Calculated properties

crystal & symmetry & case & functional & remark & result \\
\hline
gaseous WI6 & - & name: tungsten hexaiodide & B2GP-PLYP-D3(BJ)//ωB97X-D3(BJ) & not checked against measurements; the neutral has a lower form & adiabatic ionization potential with rearrangement of the cation 7.75 eV; adiabatic electron affinity (AEA) 3.78 eV \\
conversion of adsorbed MoO(OH)Cl₂ and adsorbed hydrogen into adsorbed MoOCl₂ and adsorbed H₂O on Mo(321) & - & - & harmonic transition-state theory on RPBE//rev-vdW-DF2 & only an estimate, as no saddle converged; further bonds break past the saddle & base-10 logarithm of the per-site forward rate constant in s⁻¹ at 200 °C and unit coverages -6.0; base-10 logarithm of the per-site forward rate constant in s⁻¹ at 300 °C and unit coverages -2.4; base-10 logarithm of the per-site forward rate constant in s⁻¹ at 400 °C and unit coverages 0.1; log10 of the reverse rate constant in s⁻¹ at 300 °C, per site at unit coverages 7.7 \\
O-vacancy defect near the interface of an amorphous Al₂O₃ film on amorphous SiO₂ & - & 6.1 Å into the amorphous SiO2 from interface 1, total charge 0, reaction: among the atoms of Si-Si + H2, a step that breaks H-H and forms Si-H and Si-H & r2SCAN+rVV10 & one path at one site in one model; may include a change elsewhere in the stack; not checked against measurements & energy of the reaction-path starting point relative to the neutral site and H₂ at infinite separation -0.13 eV; energy of the reaction-path end point relative to the neutral site and H₂ at infinite separation -3.04 eV \\
Cu2O(100) with 5.6 bridging OH per nm² (a model of copper's native oxide) versus amorphous SiO2 with 4.1 OH per nm² & - & initial uptake of HfCl4 after the inhibitor aniline (100 Pa; a layer with a one-molecule gap in each cell wherever it stays), precursor at 10 Pa & transition-state theory on rev-vdW-DF2//r2SCAN+rVV10 (no better than guessing on published processes) & this method missed its lab check on sticking probabilities; first steps on ideal surfaces, not a film's selectivity; one patch of a glass that a learned potential made; the slab has a lower form; this approach missed its lab check on selectivity; uptake on oxidised Cu may be too low & orders of magnitude in uptake-rate ratio, oxidized Cu over SiO₂, at 150 °C -0.4; orders of magnitude in uptake-rate ratio, oxidized Cu over SiO₂, at 250 °C -1.3; orders of magnitude in uptake-rate ratio, oxidized Cu over SiO₂, at 350 °C -1.1 \\
zinc blende Al0.75Sc0.25N with B on 8.33% of the cation sites & - & stress-free, one quasi-random Al32Sc12B4N48 cell & LDA & not checked against measurements & energy above the wurtzite phase 87.4 meV per formula unit \\
entrance-channel complex of the gas-phase BCl₃ + N₂H₄ → BCl₂NHNH₂ + HCl protolysis & - & singlet spin state & PW6B95-D3(BJ)//ωB97X-D3(BJ) & not checked against measurements & enthalpy relative to the separated reactants at 298 K -119.5 kJ mol⁻¹ \\
InAs (indium monoarsenide) & F4̄3m, no. 216 & substitutional C on the In sublattice at an anti-phase boundary on (110), laterally displaced from the ideal structure, net charge +1 e (e > 0) & r2SCAN & not checked against measurements; the reference site may not be converged & ΔE_seg (site adjacent to the fault plane, nearest position, negative = segregation favored) -0.865 eV \\
wz-AlN:In,Lu with 8.33% In and 8.33% Lu as percentages of all cation sites & - & relaxed lattice parameters and positions (zero stress), one Al₄₀In₄Lu₄N₄₈ SQS, no configurational averaging & LDA & the same calculation in r2SCAN+rVV10 missed its lab check & in-plane optical dielectric constant (perpendicular to c) 4.93; high-frequency dielectric constant parallel to the c axis 5.15 \\
the reaction HCOO* → HCO* + O* on Co(0001) & - & - & harmonic transition-state theory on r2SCAN+rVV10//rev-vdW-DF2 & the same calculation in rev-vdW-DF2 missed its lab check on barriers & log10 kf(200 °C) in s⁻¹ 3.8; log10 kf(300 °C) in s⁻¹ 5.3; log10 kf(400 °C) in s⁻¹ 6.3; log10 of the reverse rate constant in s⁻¹ at 300 °C, per site at unit coverages 7.1 \\
TiCuGe & Pnma, no. 62 & at the r2SCAN equilibrium geometry, lattice constants ordered b < a < c & LAK & - & Sharvin conductance per unit area through the (111) plane 0.366 ×10¹⁵ S/m² \\
CHClBr⁻ + Br dissociation channel of gas-phase CHClBr₂⁻ (a loose complex of fragments) & - & - & ωB97M-V//ωB97X-D3(BJ) & not checked against measurements & dissociation energy (T = 0 K) 2.18 eV \\
interstitial O₂ in amorphous InGaZnO_x (In:Ga:Zn = 1:4:1) & - & void-adjacent site where it sits as triplet O₂ in charge state 0, neither O bonded to a metal & HISS & a learned potential made the glass; not checked against measurements, and a related check on crystals missed; one site in one model & effective Hubbard correlation energy U of the defect -0.02 eV \\
LaSi₂ (lanthanum disilicide) & I4₁/amd, no. 141 & La-rich by 0.2 at.% & r2SCAN + transition-state theory with r2SCAN vibrations & this method missed its lab check on diffusion in compounds; leaves out a mechanism that could be faster; a lower path may exist & activation energy for net-transport (non-tracer) diffusion of whole formula units along the c axis at 300 °C 4.11 eV; log10 Dc of whole formula units (Dc in cm²/s, net transport along c, not tracer) at 100 °C -53.4; log10 Dc of whole formula units (Dc in cm²/s, net transport along c, not tracer) at 300 °C -34.0; log10 Dc of whole formula units (Dc in cm²/s, net transport along c, not tracer) at 400 °C -28.7; pre-exponential term of the formula-unit diffusion coefficient for net transport in the c direction (not a tracer diffusivity) 100 cm²/s; ΔV* of the net-transport diffusivity of whole formula units (not tracer), along c 2.59 atomic volumes \\
wet-etch step in which HF and H₃O⁺ in water jointly break the Nb-O bond of the Nb₂O₅ cluster model NbO(OH)₂-ONbO(OH)₂ & - & 3 extra explicit H2O, [etchant] = 1 M (pre-associated), not the lowest path found, metal first coordinates the incoming group & LC-ωPBE-D3(BJ)/SMD//B3LYP-D4 & this method missed its lab check; the metal has fewer neighbors than in many solids, so may react far more easily than its film; the metal may hold too few waters; ωB97M-V's barriers on metals are below measured ones; forms with a further bridge, which can be much lower, were left out & ΔG‡ at 25 °C (maximum rise in G from the reactants or any prior minimum) 52.9 kJ mol⁻¹ \\
a-InGaZnO (In:Ga:Zn = 5:1:6) & - & Zn atom (bonded to 4 O and 1 H; to 4 O without the defect; 1.80 Å from the defect) at interstitial H (charge -1; as H on metal; nearest metals Zn at 1.7 Å, Zn at 1.8 Å, Zn at 2.7 Å, Zn at 3.1 Å and Zn at 3.2 Å) & HSE06 on r2SCAN geometries & such values missed their lab check; a learned potential made the glass; usually not the lowest form at this charge & ⁶⁷Zn quadrupole coupling constant (C_Q) 13.4 MHz \\
a-Hf₂Si₂O₅N₂ & - & reaction Hf-N + H2O → Hf-OH + H-N of one molecule with one Hf-N bond, at one 2.17 Å bond picked as typical, with the attacked Hf bonded to 3 N and 5 O, and the leaving N to 1 Si and 3 Hf at angles of 90°, 109° and 125° to the bond & rev-vdW-DF2 on r2SCAN+rVV10 geometries & barely checked against measurements; a learned potential made the glass; other bonds change too; probably about 0.2 eV too low, to judge by coupled cluster on molecules; the search is unsure in glasses with a metal; the attacked bond doesn't fully break; a higher saddle may lie on the way & ΔE‡ (relative to the separated gas molecule and glass) 0.80 eV; E_act with respect to the molecule's most favorable state next to the bond 0.88 eV \\
AlN(101̄0) surface with every topmost Al capped by one NH₂ and every topmost N by one H & - & C atom (in C2H5Al; bonded to 2 H, C and Al) of the adsorbed product of the step N-H* + N-AlEt2* → (N)2AlEt* + C2H6 (earlier: AlEt3 monomer binds at N-H and loses Et as C2H6), surface concentration Γ = 1.08 nm⁻² & r2SCAN ΔSCF on r2SCAN+rVV10 geometries & its lab check passed, but had no case like this; the product may have lower forms & C 1s BE (vs. E_vac of the adsorbate-free surface, one-point calibration to experiment) 287.94 eV \\
Sn-doped tetragonal ZrO₂ (P42/nmc) with 3.12% of the cation sites substituted & - & relaxed lattice parameters and positions (zero stress), one Zr₃₁SnO₆₄ SQS, no configurational averaging & HSE06 & the same calculation in r2SCAN+rVV10 missed its lab check & tr(ε^S)/3 (static, relative) 55.1; lowest principal clamped static permittivity ε^S 18.8; median principal value of the static relative permittivity tensor, constant strain 68.9; largest principal static dielectric constant at fixed strain 77.7 \\
gas-phase Al(CH₃)₂Cl···BH₃ adduct formed prior to ligand exchange to AlH(CH₃)Cl and BH₂CH₃ & - & singlet spin state & ωB97M-V//ωB97X-D3(BJ) & not checked against measurements & enthalpy relative to the separated reactants at 298 K -80.0 kJ mol⁻¹ \\
gas-phase ion-pair dissociation e⁻ + GeFBr → GeBr⁺ + F⁻ + e⁻ & - & - & PBE0-D3(BJ)//ωB97X-D3(BJ) & not checked against measurements & 0 K thermochemical limit for the reaction 9.36 eV \\
an isolated pair of neutral In and Au atoms & - & lowest electronic state found, positive if the Au end is positive & scalar-relativistic r2SCAN & - & electric dipole moment at an internuclear distance of 1.5 Å -0.43 D; electric dipole moment at an internuclear distance of 1.6 Å -0.27 D; electric dipole moment at an internuclear distance of 1.8 Å -0.26 D; electric dipole moment at an internuclear distance of 2 Å -0.52 D; electric dipole moment at an internuclear distance of 2.2 Å -1.00 D; electric dipole moment at an internuclear distance of 2.4 Å -1.67 D \\
substitutional Mn on Si sites at the Σ11 (113)[11̄0] STGB in fluorite CoSi₂ & - & solute coverage 1.07 atoms/nm² & r2SCAN & - & min. Mn-Co interatomic distance, d_min 2.48 Å; min. Mn-Si interatomic distance, d_min 2.51 Å; segregation-induced normal expansion of the grain boundary, relative to the undecorated boundary 0.02 Å; magnetic moment of the Mn solute 3.64 Bohr magnetons \\
C₂H₄* → 2 CH₂* on Al/Rh-terminated RhAl(110) & - & - & rev-vdW-DF2 & not checked against measurements & reaction energy E_rxn, non-interacting separate adsorbates 1.31 eV \\
near-interfacial nitrogen vacancy in the Si₃N₄/Si(001) system & - & 3.2 Å from interface 1 in a-Si₃N₄, coordinated by 3 Si & HSE06 & one site in one model & total spin moment in charge state +1 0.00 Bohr magnetons; shortest Si-Si distance across the vacancy in charge state +1 2.58 Å \\